Simulation summary

Ni15Zn4Al (P4/mmm) was studied in r²SCAN, where its Fermi-level DOS projected onto Ni 3d orbitals (per eV per Ni atom) equals 0.65, its Fermi-level DOS projected onto Zn 3d orbitals (per eV per Zn atom) equals 0.023 and its Fermi-level DOS projected onto Al 3p orbitals (per eV per Al atom) equals 0.14. Within r²SCAN, YSc2Hf (C2/m) is found to have a Fermi-level DOS projected onto Y 4d orbitals (per eV per Y atom) of 0.97, a Fermi-level DOS projected onto Sc 3d orbitals (per eV per Sc atom) of 0.83 and a Fermi-level DOS projected onto Hf 5d orbitals (per eV per Hf atom) of 0.75. Within r²SCAN, Pt2CuGe (P4/mmm) is found to have a Fermi-level DOS projected onto Pt 5d orbitals (per eV per Pt atom) of 0.25, a Fermi-level DOS projected onto Cu 3d orbitals (per eV per Cu atom) of 0.18, a Fermi-level DOS projected onto Ge 4s orbitals (per eV per Ge atom) of 0.056 and a Fermi-level DOS projected onto Ge 4p orbitals (per eV per Ge atom) of 0.38. Within r²SCAN, NbZn7 (Fm-3m) is found to have a Fermi-level DOS projected onto Nb 4d orbitals (per eV per Nb atom) of 1.00 and a Fermi-level DOS projected onto Zn 3d orbitals (per eV per Zn atom) of 0.009. MgCu3Zn9 (C2/m) was studied in r²SCAN, where its Fermi-level DOS projected onto Cu 3d orbitals (per eV per Cu atom) equals 0.068 and its Fermi-level DOS projected onto Zn 3d orbitals (per eV per Zn atom) equals 0.006. LaRh2AsP (P4/nmm) was studied in r²SCAN, where its Fermi-level DOS projected onto La 5d orbitals (per eV per La atom) equals 0.48, its Fermi-level DOS projected onto La 4f orbitals (per eV per La atom) equals 0.089, its Fermi-level DOS projected onto Rh 4d orbitals (per eV per Rh atom) equals 0.55, its Fermi-level DOS projected onto As 4s orbitals (per eV per As atom) equals 0.014, its Fermi-level DOS projected onto As 4p orbitals (per eV per As atom) equals 0.36 and its Fermi-level DOS projected onto P 3p orbitals (per eV per P atom) equals 0.21. Within r²SCAN, Y4MgZn2Ga (R-3m) is found to have a Fermi-level DOS projected onto Y 4d orbitals (per eV per Y atom) of 1.24, a Fermi-level DOS projected onto Zn 3d orbitals (per eV per Zn atom) of 0.017, a Fermi-level DOS projected onto Ga 4s orbitals (per eV per Ga atom) of 0.017 and a Fermi-level DOS projected onto Ga 4p orbitals (per eV per Ga atom) of 0.36. Within r²SCAN, Mn4ZnSnC2 (P-6m2) is found to have a Fermi-level DOS projected onto Mn 3d orbitals (per eV per Mn atom) of 0.49, a Fermi-level DOS projected onto Zn 3d orbitals (per eV per Zn atom) of 0.008, a Fermi-level DOS projected onto Sn 5s orbitals (per eV per Sn atom) of 0.12, a Fermi-level DOS projected onto Sn 5p orbitals (per eV per Sn atom) of 0.17 and a Fermi-level DOS projected onto C 2p orbitals (per eV per C atom) of 0.082. Nb3Mo4 (I4/mmm) was studied in r²SCAN, where its Fermi-level DOS projected onto Nb 4d orbitals (per eV per Nb atom) equals 0.36 and its Fermi-level DOS projected onto Mo 4d orbitals (per eV per Mo atom) equals 0.49. La2Au2Zn3 (C2/m) was studied in r²SCAN, where its Fermi-level DOS projected onto La 5d orbitals (per eV per La atom) equals 0.95, its Fermi-level DOS projected onto La 4f orbitals (per eV per La atom) equals 0.11, its Fermi-level DOS projected onto Au 5d orbitals (per eV per Au atom) equals 0.063 and its Fermi-level DOS projected onto Zn 3d orbitals (per eV per Zn atom) equals 0.006. Within r²SCAN, MnSi3P3 (P21) is found to have a Fermi-level DOS projected onto Mn 3d orbitals (per eV per Mn atom) of 0.85, a Fermi-level DOS projected onto Si 3p orbitals (per eV per Si atom) of 0.075 and a Fermi-level DOS projected onto P 3p orbitals (per eV per P atom) of 0.063. Within r2SCAN+U, BaNbV2O8 (P-3m1) is found to have a Fermi-level DOS projected onto Ba 5d orbitals (per eV per Ba atom) of 0.015, a Fermi-level DOS projected onto Nb 4d orbitals (per eV per Nb atom) of 0.56, a Fermi-level DOS projected onto V 3d orbitals (per eV per V atom) of 0.45 and a Fermi-level DOS projected onto O 2p orbitals (per eV per O atom) of 0.039.